Calculated properties

first-order quasi-harmonic phonons in HSE06 (with r2SCAN's k-mesh correction) predicts that Ga2BP3N8 (R3) has a HSE06 maximum directional coefficient of thermal expansion at 300 K of 2.6 ppm/K and a largest absolute linear thermal expansion coefficient at 300 K (HSE06) of 2.6 ppm/K.